Q: What does HSE06-D3(BJ)//r²SCAN+rVV10 give for the ligand transfer F* + HCOOH → HCOO* + HF, which hands HCOO to a top Al atom (originally bonded to 3 O and 3 F) on fluorine-passivated α-Al2O3(0001) with 15.3 fluorine atoms per nm² (1.37 nm² surface cell) (remark: not checked against measurements; the ligand ends on another atom)?
A: The energy of reaction between the separated reactants and the separated products is 0.61 eV.

Task: estimate the HSE06 hybrid DFT result for wurtzite AlN with 41.7% Y on the cation sublattice (cell and ions relaxed to zero stress, single Al28Y20N48 SQS cell) (remark: the same calculation in r2SCAN+rVV10 missed its lab check).
Answer: electromechanical coupling factor kt² 18.4 %

Task: estimate the PBEsol ΔSCF on r²SCAN+rVV10 geometries result for a surface Co atom (bonded to 7 Si, and to I of the adsorbate; 0.4 Å below the adsorbate-free surface's top heavy atom) beside intact adsorbed SiH2I2 on pristine CoSi2(111) terminated by a complete Si–Co–Si triple layer (areal coverage of 0.91 per square nanometer) (remark: its lab check passed, but had no case like this; its calibration, in a metal, may not carry over; at best metastable, as a reacted form is lower).
Answer: Fermi-referenced Co 2p3/2 XPS binding energy calibrated to a single measured peak 778.27 eV

Q: What does CCSD(T)//ωB97X-D3(BJ) give for gaseous NMe2Pr (name: N,N-dimethylpropylamine)?
A: The vertical ionization energy is 8.36 eV and the adiabatic ionization energy (AIE) is 7.63 eV.

Q: What does rev-vdW-DF2//r²SCAN+rVV10 give for the reaction O-H* + IMe → O* and (IMe·H)* (IMe = 1,3-dimethylimidazol-2-ylidene) on SiOCH model surface of methylated a-SiO2 (2.8 Si-CH3/nm², 1.4 OH/nm²) (1.45 nm² supercell) (remark: not checked against measurements; one patch of a glass that a learned potential made; the slab may have a lower form)?
A: The E(adsorbed products) − E(separated reactants) is -1.41 eV.

Q: What does r2SCAN meta-GGA give for oxygen as an interstitial impurity at the asymmetric 35.4° Σ27 boundary (1 -4 1)∥(-11 -4 5) of bcc molybdenum (87 sites prescreened with a machine-learned potential, this one at rank 64 from the most stable, 0.79 solute atoms per square nanometre) (remark: the solute changed the boundary's structure)?
A: The shortest O–Mo interatomic distance is 2.04 Å, the Bader partial charge on the O solute is -1.26 e and the volume of the Voronoi polyhedron around the O solute is 10.7 Å^3.

Q: What does PBE0-D3(BJ)/SMD//B3LYP-D4 with 12 explicit outer waters give for [ScF2(H2O)4]+ + F- = [ScF3(H2O)3] + H2O (aqueous) (remark: the same calculation in ωB97M-V/SMD missed its lab check; the method's mean absolute error on like measurements is 2.2 log units)?
A: The lg K for complex formation at 25 °C is 0.7.

Task: estimate the transition-state theory on ωB97M(2)//PBE0-D3(BJ) result for the gas-phase reaction Rh(iPr-amd)(C2H4)2 + NH3 → Rh(NH2)(C2H4)2 + HiPr-amd (iPr-amd: N,N'-diisopropylacetamidinato) (remark: not checked against measurements; the saddle lies below the separated products; the barrier from the reactants' complex may be much higher).
Answer: lg(k′/s⁻¹) at 200 °C and 100 Pa coreactant partial pressure, pseudo-first-order -5.2, lg(k′/s⁻¹) at 300 °C and 100 Pa coreactant partial pressure, pseudo-first-order -2.6 and lg(k′/s⁻¹) at 400 °C and 100 Pa coreactant partial pressure, pseudo-first-order -0.7

Q: What does ωB97M-V/SMD//B3LYP-D4 with no outer waters give for the aqueous equilibrium [NbO(O2)2(H2O)2]⁻ + H2O2 ⇌ [Nb(O2)3(H2O)]⁻ + 2 H2O (ligand, in any protonation state: peroxide) (remark: not checked against measurements, and ωB97M-V/SMD's mean absolute error on binding constants is 8.1 log units)?
A: The log10 equilibrium constant (25 °C) is 4.1 and the standard molar Gibbs energy of reaction at 25 °C is -23.3 kJ/mol.

Q: What does rev-vdW-DF2 give for SiF3 adsorbed on the (10-12) facet of TaSi2 with Si as the terminating layer (remark: this method missed its lab check)?
A: The E_form (ref. HF(g), SiH4(g), H2(g)) is -4.45 eV.

Task: estimate the LAK on r²SCAN geometries result for a Ga atom (bonded to 5 O; to 4 O without the defect; 2.42 Å from the defect) at interstitial H (charge -1; as a hydroxyl; nearest metals Ga at 2.4 Å, Ga at 2.4 Å, Ga at 2.5 Å, Ga at 2.8 Å and Ga at 3.2 Å) in Ga2O3 in the amorphous state (remark: such values missed their lab check; a learned potential made the glass; metals trap two of the electrons, and in HSE06 such forms are almost never as stable as charge +1; includes a lasting rearrangement of the glass).
Answer: quadrupole interaction constant C_Q of the ⁷¹Ga nucleus 22.7 MHz

Q: What does PBE0-D3(BJ) give for the gas-phase reaction BCl3(OH2) → BCl3 + H2O (remark: this method missed its lab check)?
A: The enthalpy of bond dissociation at 298 K is 25.6 kJ/mol and the ΔS of reaction at T = 298 K and p = 1 bar is 131 J/(mol K).

Q: What does r2SCAN meta-GGA give for a Pb dopant on a C site in zinc-blende SiC (electrically neutral)?
A: The distance of the lead atom from its nominal lattice position is 0.00 Å.

Task: estimate the r²SCAN ΔSCF on r²SCAN+rVV10 geometries result for a surface Al atom (bonded to 6 Ru and 3 Al, and to F of the adsorbate; 0.1 Å above the adsorbate-free surface's top heavy atom) beside adsorbed atomic F on clean RuAl(110) surface (areal coverage of 1.00 per square nanometer) (remark: its lab check passed, but had no case like this).
Answer: Al 2p3/2 binding energy shift relative to the substrate peak 0.70 eV, initial-state contribution to the Al 2p3/2 core-level shift relative to the substrate peak 0.66 eV and screening component of the substrate-referenced aluminum 2p3/2 binding-energy shift 0.04 eV

Q: What does HSE06 hybrid DFT give for a Mg dopant on a Hf site in hafnon (HfSiO4) (atoms exchanged with reservoirs of the pure elements) (remark: a hybrid suits this metal reservoir poorly; not checked against measurements)?
A: The formation energy (E_F = E_g/2) is 4.34 eV, the lowest-formation-energy charge state at midgap is -2 e, the defect formation energy ΔH_D,q (q = 0, E_F = E_V) is 9.20 eV and the defect formation energy ΔH_D,q (q = -2, E_F = E_V) is 11.55 eV.

Q: What does ωB97M-V//ωB97X-D3(BJ) give for the PCl2⁻ + F dissociation channel of isolated PFCl2⁻ (remark: not checked against measurements)?
A: The ΔE of dissociation at 0 K is 4.50 eV.

Q: What does r²SCAN on r²SCAN+rVV10 geometries give for one H2O molecule in Si30C10O55H30 model of organosilicate glass (SiCOH) with a methyl-to-silicon ratio of 1:3 (diffusion bottleneck in a single cell, its center 1.13 Å from the closest atom of the guest-free glass, closest contact d(H–O) = 1.84 Å) (remark: not checked against measurements; the glass is a bond-switching model)?
A: The overall permeation barrier along the optimal minimum-energy path (MEP) through the glass, referenced to the isolated gas species is 0.24 eV and the diffusion barrier (highest point on the lowest-barrier path through the glass, relative to the lowest-energy site) is 0.56 eV.

Task: estimate the r²SCAN-D4//ωB97X-D3(BJ) result for the gas-phase dissociation Mo(EtCp)(CO)2 → Mo(CO)2 + EtCp (remark: not checked against measurements; a ground state's spin is unsure).
Answer: BDE(0 K) 4.19 eV

Q: What does RPBE//rev-vdW-DF2 give for the SiH2Cl2* → SiH2Cl* + Cl* step on the Ni-terminated δ-Ni2Si(100) slab (axes b < a < c) (remark: not checked against measurements)?
A: The reaction energy for separately adsorbed reactants and products is -0.37 eV.

Task: estimate the r²SCAN ΔSCF on r²SCAN+rVV10 geometries result for an O atom (bonded to C and Hf; accepting an H bond from N; one of 4 alike) of intact adsorbed Hf(OMe)4 on β-Si3N4 (0001) facet functionalized with NH2 at 6.0/nm² and NH at 6.0/nm² (areal coverage of 0.67 per square nanometer) (remark: its lab check passed, but had no case like this).
Answer: O 1s XPS peak position on a binding-energy scale zeroed at the adsorbate-free surface's vacuum level and calibrated with one measured line 535.24 eV

Task: estimate the DD-r²SCAN result for Ni on Hf's site in monoclinic HfO2 (P21/c) (in its lowest form at each charge) (remark: not checked against measurements).
Answer: relaxation volume ΔV_rel of the -2 charge state, Fermi energy at the valence band edge 3.4 Å^3 and relaxation volume at charge -2, Fermi level at the bottom of the conduction band 0.9 Å^3

Q: What does r2SCAN meta-GGA give for wurtzite GaN with Zn on 16.7% of the cation sites and Hf on 16.7% of the cation sites (stress-free, one quasi-random Ga32Zn8Hf8N48 cell) (remark: the same calculation in r2SCAN+rVV10 missed its lab check)?
A: The optical dielectric constant normal to the c-axis is 5.89 and the high-frequency dielectric constant parallel to the c axis is 6.08.

Task: estimate the r²SCAN+rVV10//rev-vdW-DF2 result for Ni(acac)2 adsorbed on Al/Ni-terminated NiAl(110) precovered with 1.2 acac per nm² (1.64 nm² cell, acac: acetylacetonate) (remark: the same calculation in rev-vdW-DF2 missed its lab check on clean surfaces).
Answer: E_ads (negative if bound) -2.33 eV and E_ads − E_ads(clean surface), positive if weaker 0.02 eV

Q: What does HSE06 hybrid DFT give for a Zn dopant on a Ga site in zinc-blende GaP (F-43m) (atoms exchanged with reservoirs of the pure elements) (remark: not checked against measurements)?
A: The formation energy (E_F = E_g/2) is 0.35 eV, the lowest-formation-energy charge state at midgap is -1 e and the defect formation energy ΔH_D,q (q = -1, E_F = E_V) is 1.48 eV.

Q: What does r²SCAN+rVV10 give for the reaction OH* + EtOH → OEt* + H2O (EtOH = ethanol) on amorphous WO3 with 4.1 OH/nm² (model of the native oxide on W) (1.46 nm² supercell) (remark: one patch of a glass that a learned potential made)?
A: The d(W–O) of the new bond in the product is 1.84 Å.

Q: What does RPBE on r²SCAN geometries give for amorphous Ti37Al27C36 with one added Ru atom (relaxed from the largest voids, site-averaged) (remark: the same calculation in r2SCAN missed its lab check; a learned potential made the glass; the glass settled further at some sites; single hops understate the barrier to diffusion)?
A: The lowest single-hop migration barrier is 0.93 eV and the saddle-point solution energy of the lowest-barrier hop vs. bulk Ru is 0.06 eV.

Task: estimate the r2SCAN meta-GGA result for a substitutional O dopant in diamond-cubic Ge (Fd-3m) (at the measured lattice, charge -2, Cs symmetry, local vibrational mode: the 2nd highest of 2).
Answer: squared amplitude of the normalised mass-weighted eigenvector on a Ge atom 1.82 Å from the defect O, larger of 2 such values 0.32, mode KE fraction on one Ge at 1.82 Å from defect O (lower of 2 values) 0.32, fraction of the mode's kinetic energy localized on the defect's O atom 0.28 and displacement angle θ relative to ⟨111⟩ (defect O) 21 deg

Task: estimate the RPBE result for Al diffusion along the Σ3 (111)[1-10] symmetric tilt grain boundary in fcc Cu (remark: the same calculation in r2SCAN missed its lab check).
Answer: migration energy of the Al–vacancy pair on Cu sites along [1-10] 0.66 eV and migration energy of the Al–vacancy pair on Cu sites along [11-2] 0.66 eV

Q: What does DFT-LDA give for Ti-alloyed polar Pca2₁ ZrO2 with Ti on 18.8% of cation sites (σ = 0, Zr26Ti6O64 SQS (one configuration), monodomain, direction 1 = longest axis, direction 3 = +P defined from the fluorite structure) (remark: not checked against measurements; functionals disagree widely)?
A: The film piezoelectric modulus d33,f under substrate clamping, along c is -6.34 pm/V.

Task: estimate the r2SCAN meta-GGA result for an O atom (bonded to 2 In and 1 Zn; 3.35 Å from the defect) at an O vacancy (charge +2; the missing O was bonded to 1 In, 1 Ga and 2 Zn; nearest metals Zn at 2.2 Å, In at 2.5 Å, Ga at 2.7 Å, Zn at 3.0 Å and In at 3.5 Å) in amorphous InGaZnO4 (cooled at 3 K/ps) (remark: such values missed their lab check; a learned potential made the glass; includes a lasting rearrangement of the glass).
Answer: ¹⁷O quadrupole coupling constant (C_Q) 6.34 MHz and quadrupolar asymmetry parameter η_Q 0.24

Q: What does r²SCAN+rVV10 give for anatase TiO2 with 2 La for Ti and 2 interstitial Li in 8 formula units (lowest arrangement found, stress-free) (remark: this method missed its lab check; the anatase cell is partly reconstructed; these methods wrongly put other TiO2 phases below rutile)?
A: The relative energy (rutile = 0) is -160.1 meV per formula unit.

Task: estimate the r²SCAN + transition-state theory with r²SCAN vibrations result for Al3Pd2 (P-3m1) (at stoichiometry) (remark: this method missed its lab check on diffusion in compounds; a lower path may exist).
Answer: Arrhenius activation energy of the basal-plane mass-transport diffusion coefficient of Al (not the tracer coefficient) at 300 °C 1.67 eV, log10 of the mass-transport (not tracer) diffusion coefficient of Al in cm²/s at 100 °C in the basal plane -23.3, log10 of the mass-transport (not tracer) diffusion coefficient of Al in cm²/s at 300 °C in the basal plane -15.5, log10 of the mass-transport (not tracer) diffusion coefficient of Al in cm²/s at 400 °C in the basal plane -13.3, in-plane (basal) D_0 for net mass transport of Al, non-tracer 0.2 cm²/s and ΔV* for Al diffusion ⊥ c (net transport, not tracer) -0.59 atomic volumes